a-InGaZnO4 model prepared by cooling at 270 K/ps, Zn atom (bonded to 4 O; 2.46 Å from the defect) at interstitial H (charge -1; as a hydroxyl; nearest metals Zn at 2.5 Å, In at 2.7 Å, Ga at 2.9 Å, In at 3.0 Å and In at 3.0 Å) by r2SCAN (remark: such values missed their lab check; a learned potential made the glass; it may ionize in a larger cell; metals trap two of the electrons, and in HSE06 such forms are almost never as stable as charge +1) => ⁶⁷Zn quadrupole coupling constant (C_Q) -20.1 MHz, η (EFG) 0.77
dried a-SiO2 with strained, exposed Si atoms and 1.4 free OH groups per nm², N atom (bonded to H and 2 C) of intact adsorbed imidazole, θ = 0.69 nm⁻² by r2SCAN on r2SCAN+rVV10 geometries (remark: one small patch, and a learned potential made the glass; the surface is metastable, as it has a lower form) => Bader charge on N in the ground state -1.34 e, N Bader charge (core-hole state, incl. hole charge) -1.28 e, Bader electrons gained by the adsorbate upon core-hole creation (overestimates the charge transfer) 0.12